{"formula": "BaZnOSe", "sg": "P63mc", "xc": "PBEsol+U", "average high-frequency dielectric constant": 5.432, "n_∞ (orientational average)": 2.331, "birefringence (n_e − n_o)": -0.286}
{"formula": "Nb3Ru", "sg": "Immm", "xc": "HISS", "calculated band gap [eV]": 0.0}
{"formula": "SrPtGe3", "sg": "I4mm", "case": "at 5 GPa", "xc": "MACE-MPA-0 (machine-learned potential)", "frequency of the lowest Γ-point optical mode (negative values denote imaginary frequencies) [1/cm]": 82.84}
{"formula": "Nb6Pt3CuNi2", "sg": "C2/m", "case": "5 GPa", "xc": "PET-OMAD-S (machine-learned potential)", "remark": "without LO-TO splitting", "ω_max(Γ) [1/cm]": 264}
{"formula": "ordered LiNbSe1.5S0.5", "sg": "P3m1", "case": "+3% uniaxial strain parallel to [11-20]", "xc": "LAK", "calculated band gap [eV]": 0.8}
{"formula": "TiAu2Al", "sg": "Fm-3m", "xc": "PBEsol", "remark": "doubtful: the average over energy may be far from the value at the Fermi level itself, and can even change the other way", "density of electronic states g(E) within roughly 0.2 eV on either side of the Fermi level [states/eV per atom]": 0.583}
{"formula": "Pb6S5Te", "sg": "C2/m", "xc": "rev-vdW-DF2", "calculated direct gap E_g,dir [eV]": 0.450}
{"formula": "MoRuNiAl", "sg": "F-43m", "xc": "r2SCAN", "volume per atom [Å3/atom]": 14}
{"formula": "TaW4Ru", "sg": "Cmm2", "xc": "MACE-MPA-0 (machine-learned potential)", "arithmetic mean of the Voigt and Reuss shear moduli [GPa]": 112.3, "Young's modulus (Voigt–Reuss–Hill average) [GPa]": 302.2, "VRH Poisson's ratio": 0.345, "v_L (polycrystal) [km/s]": 5.201, "transverse acoustic velocity v_T in polycrystalline form [km/s]": 2.531, "elastic Debye temperature θ_D [K]": 335.6}
{"formula": "ordered Cs0.5Rb0.5HBr2", "sg": "I422", "xc": "vdW-DF3-opt2", "frequency of the lowest Γ-point optical mode (negative values denote imaginary frequencies) [1/cm]": 23.27}
{"formula": "palladium selenite", "sg": "P21/m", "case": "(001)-plane biaxial strain: -2.4%", "xc": "rVV10", "calculated direct gap E_g,dir [eV]": 1.222}
{"formula": "IGZO", "sg": "R3m", "case": "+2% (0001) biaxial strain, out-of-plane dimension fixed", "xc": "vdW-DF-C09", "strain energy E_s [meV atom⁻¹]": 10.52, "average in-plane stress (tensile positive) [GPa]": 6.644}
{"formula": "Hf2Mn3Ga", "sg": "R-3m", "case": "+1% biaxial strain in the (0001) plane", "xc": "LDA", "volume per atom [Å3/atom]": 14}
{"formula": "Sc2AlN3", "sg": "I4/mmm", "case": "+0.75% uniaxial strain along [001]", "xc": "GAM", "remark": "without LO-TO splitting", "ω_max(Γ) [1/cm]": 675}
{"formula": "CuBiW2O8", "sg": "P1", "case": "(001)-plane biaxial strain: -1%", "xc": "PBEsol", "remark": "doubtful", "average high-frequency dielectric constant": 6.727, "n_∞ (orientational average)": 2.594}
{"formula": "ordered K1.5Rb0.5AgBi", "sg": "Pm", "xc": "HSE06", "formation energy from the elements [eV atom⁻¹]": -0.4}